r²SCAN predicts that MnFeAl2 (P4/mmm) (remark: doubtful: it relaxed to a cell whose proportions differ from the given one's by over 8%) has an energy of formation of -0.22 eV per atom.
HSE gives orthorhombic SnHgCu₂Se₂Te₂ (Fmm2) a volume of 27.7 Å³ per atom.